Crystal	Symmetry	System	Method	Remark	Result	measured
Au2SnSb	R-3m	+0.75% biaxial strain in the (11-20) plane	r2SCAN	-	cell parameter along the c axis 19.35 angstrom; crystallographic density D_x 11.35 g/cc; average distance from each atom to its closest neighbor 2.843 angstrom; distance from antimony to the closest atom in its first coordination shell 2.846 angstrom; maximum distance from Sb to its first-shell neighbors 2.867 angstrom; lattice strain perpendicular to the (112̄0) planes -0.980 %	-
AgNaF₆	R3̄, no. 148	+2% uniaxial strain along [1-100]	r2SCAN	-	cell parameter along the c axis 14.55 angstrom; crystallographic density D_x 3.640 g/cc; average distance from each atom to its closest neighbor 1.943 angstrom; distance from fluorine to the closest atom in its first coordination shell 1.890 angstrom; maximum distance from F to its first-shell neighbors 1.891 angstrom; mean lateral strain ε_lat -0.629 %	-
Al₂CO	R3̄m, no. 166	+2% biaxial strain in the (11-20) plane	HSE06	-	cell parameter along the c axis 29.80 angstrom; crystallographic density D_x 3.351 g/cc; average distance from each atom to its closest neighbor 1.968 angstrom; distance from carbon to the closest atom in its first coordination shell 1.938 angstrom; maximum distance from C to its first-shell neighbors 2.265 angstrom; lattice strain perpendicular to the (112̄0) planes -0.999 %	unstrained Al2CO (wurtzite, P63mc): density 3.09 g/cm³ (X-ray density)
Sn₂Co₂Si	P3̄m1, no. 164	-	r2SCAN	doubtful: two programs disagree under PBEsol	cell parameter along the c axis 6.751 angstrom	-